First-principles data

Calculations on the gas-phase reaction SnH3(OiPr) → SnH4 + Me2CO with ωB97M-V//PBE0-D3(BJ) (remark: not checked against measurements) yield a ΔH_rxn at 298 K of 59.2 kJ mol⁻¹, a reaction Gibbs energy, Δ_rG, at T = 298 K and p = 1 bar of 16 kJ mol⁻¹, a reaction Gibbs energy, Δ_rG, at T = 500 K and p = 1 bar of -14 kJ mol⁻¹ and a reaction Gibbs energy, Δ_rG, at T = 700 K and p = 1 bar of -43 kJ mol⁻¹.
Calculations on the gas-phase reaction Ru(C2H5)Cp(CO)2 → Ru(C2H5)(CO)2 + Cp with rev-vdW-DF2//PBE0-D3(BJ) (remark: not checked against measurements) yield a Δ_rH(298 K) of 377.2 kJ mol⁻¹.
With PW6B95-D3(BJ)//ωB97X-D3(BJ), we obtain for the abstraction reaction TaI₅ + CH₃ → TaI₄ + CH₃I in the gas phase (remark: the same calculation in ωB97M-V missed its lab check on transition metals' reaction enthalpies; strong spin-orbit coupling is left out) a Δ_rH(298 K) of -50.9 kJ mol⁻¹.
With PBE0-D3(BJ), we obtain for the gas-phase reaction Rh(EtCp)(cod) → Rh(cyclo[C(CH2)CHCHCHCH])(cod) + CH3 (cod: 1,5-cyclooctadiene) (remark: not checked against measurements) a Δ_rH(298 K) of 321.1 kJ mol⁻¹ and a ΔS at 298 K and 1 bar of 172 J/(mol K).
Calculations on the gas-phase protolysis Pt(MeCp)(CH3)3 + H2O2 → Pt(MeCp)(CH3)2(OOH) + CH4 with PBE0-D3(BJ)//ωB97X-D3(BJ) (remark: the same calculation in ωB97M-V missed its lab check on transition metals' reaction enthalpies) yield a Δ_rH(298 K) of -4.6 kJ mol⁻¹.
Calculations on the gas-phase reaction TiBr4 → TiBr3 + Br with CCSD(T)//PBE0-D3(BJ) (remark: not checked against measurements) yield a Δ_rH(298 K) of 316.0 kJ mol⁻¹.
With PW6B95-D3(BJ)//ωB97X-D3(BJ), we obtain for the gas-phase reaction of Al(CH₃)₃ with CH₃CH(CH₃)OH to form Al(CH₃CH(CH₃)O)(CH₃)₂ by proton transfer and CH₄ elimination a Δ_rH(298 K) of -148.8 kJ mol⁻¹.
With CCSD(T)//ωB97X-D3(BJ), we obtain for the gas-phase conversion of Pt(CH₂CHCH₂)₂ to Pt(CH₂CHCH₂)(NH₂NH) via protonolysis by N₂H₄ with release of CH₃CHCH₂ (remark: the same calculation in ωB97M-V missed its lab check on transition metals' reaction enthalpies) a Δ_rH(298 K) of 35.0 kJ mol⁻¹.